VOCl (space group I4/m) | r²SCAN+U (remark: the magnetic order is undecided) | net spin moment 0.67 Bohr magnetons per atom